Simulation summary

crystal; symmetry; system; theory; result
Fe3GaGe2; P6/mmm; neutral interstitial B, supercell of 36 atoms; PBEsol+DMFT; "largest lasting magnetic moment of any d shell in the paramagnetic regime 1.421 μB; largest instantaneous d-electron local moment 2.105 μB"
Pd2AuSn4; C2/m; -; PBEsol+DMFT; "largest lasting magnetic moment of any d shell in the paramagnetic regime 0.000 μB; largest instantaneous d-electron local moment 0.711 μB; mass enhancement factor 1.006"
Ti3Zn2O; P4132; substitutional Al impurity at the Zn site, substituted fraction x = 1/8; PBEsol+DMFT; "largest lasting magnetic moment of any d shell in the paramagnetic regime 0.289 μB; largest instantaneous d-electron local moment 1.661 μB"
IrCo; Pnma; (1 0 0) face, film thickness 9.1 Å; PBEsol+DMFT; "largest lasting magnetic moment of any d shell in the paramagnetic regime 0.947 μB; largest instantaneous d-electron local moment 1.698 μB; mass enhancement factor 1.884"
Ta4NiP; P4/mcc; -; PBEsol+DMFT; "largest lasting magnetic moment of any d shell in the paramagnetic regime 0.059 μB; largest instantaneous d-electron local moment 1.091 μB; mass enhancement factor 1.041"
ZrFe4SiGe; Cmmm; -; PBEsol+DMFT; "largest lasting magnetic moment of any d shell in the paramagnetic regime 0.686 μB; largest instantaneous d-electron local moment 1.871 μB; mass enhancement factor 1.882"
ScTiO; P4/nmm; substitutional Sn impurity at the Ti site, substituted fraction x = 1/8; PBEsol+DMFT; "largest lasting magnetic moment of any d shell in the paramagnetic regime 0.371 μB; largest instantaneous d-electron local moment 1.696 μB"
Ca2MnPd7P3; I-4m2; -; PBEsol+DMFT; "largest lasting magnetic moment of any d shell in the paramagnetic regime 4.123 μB; largest instantaneous d-electron local moment 4.188 μB"
Pd4Ni; I4/mmm; -; PBEsol+DMFT; "largest lasting magnetic moment of any d shell in the paramagnetic regime 0.703 μB; largest instantaneous d-electron local moment 1.076 μB; mass enhancement factor 1.614"
Mn2Fe5Co; I4/mmm; substitutional Al impurity at the Co site, substituted fraction x = 1/4; PBEsol+DMFT; "largest lasting magnetic moment of any d shell in the paramagnetic regime 3.062 μB; largest instantaneous d-electron local moment 3.366 μB"
CaRuO4; I41/amd; substitutional Ir impurity at the Ru site, substituted fraction x = 1/8; PBEsol+DMFT; "largest lasting magnetic moment of any d shell in the paramagnetic regime 1.211 μB; largest instantaneous d-electron local moment 1.913 μB"
HfZr2Ti4N7; R3m; -; PBEsol+DMFT; "largest lasting magnetic moment of any d shell in the paramagnetic regime 0.124 μB; largest instantaneous d-electron local moment 1.437 μB"
CaMnRuP2; F222; -; PBEsol+DMFT; "largest lasting magnetic moment of any d shell in the paramagnetic regime 0.948 μB; largest instantaneous d-electron local moment 2.087 μB; mass enhancement factor 1.820"
Ir3Ru; Fmmm; -; PBEsol+DMFT; "largest lasting magnetic moment of any d shell in the paramagnetic regime 0.095 μB; largest instantaneous d-electron local moment 1.563 μB; mass enhancement factor 1.060"
Mn3Co; Fm-3m; (1 1 0) face, film thickness 4.0 Å; PBEsol+DMFT; "largest lasting magnetic moment of any d shell in the paramagnetic regime 3.893 μB; largest instantaneous d-electron local moment 3.971 μB"
CoPtCu4Al; Pm; -; PBEsol+DMFT; "largest lasting magnetic moment of any d shell in the paramagnetic regime 1.178 μB; largest instantaneous d-electron local moment 1.718 μB; mass enhancement factor 2.051"
MnCo3Ga4; P4/mmm; (1 1 0) face, film thickness 3.9 Å; PBEsol+DMFT; "largest lasting magnetic moment of any d shell in the paramagnetic regime 3.615 μB; largest instantaneous d-electron local moment 3.750 μB"
LiCu3MnS4; P-43m; -; PBEsol+DMFT; "largest lasting magnetic moment of any d shell in the paramagnetic regime 3.144 μB; largest instantaneous d-electron local moment 3.425 μB"
Ni4CuAg2; Cmcm; -; PBEsol+DMFT; "largest lasting magnetic moment of any d shell in the paramagnetic regime 0.361 μB; largest instantaneous d-electron local moment 1.022 μB; mass enhancement factor 2.469"
Hf3TiZr4O4; P3m1; -; PBEsol+DMFT; "largest lasting magnetic moment of any d shell in the paramagnetic regime 0.084 μB; largest instantaneous d-electron local moment 1.480 μB; mass enhancement factor 1.043"
rocksalt titanium nitride; Fm-3m; -; PBEsol+DMFT; "largest lasting magnetic moment of any d shell in the paramagnetic regime 0.067 μB; largest instantaneous d-electron local moment 1.426 μB"
Sc2Mn2Fe3CoC2; Fmmm; -; PBEsol+DMFT; "largest lasting magnetic moment of any d shell in the paramagnetic regime 1.325 μB; largest instantaneous d-electron local moment 2.238 μB; mass enhancement factor 2.484"
In2MnZnF6; Fm-3m; substitutional Cd impurity at the Zn site, substituted fraction x = 1/4; PBEsol+DMFT; "largest lasting magnetic moment of any d shell in the paramagnetic regime 4.914 μB; largest instantaneous d-electron local moment 4.922 μB"
epsilon carbide (Fe3C); -; neutral interstitial O, supercell of 24 atoms; PBEsol+DMFT; "largest lasting magnetic moment of any d shell in the paramagnetic regime 1.418 μB; largest instantaneous d-electron local moment 2.176 μB"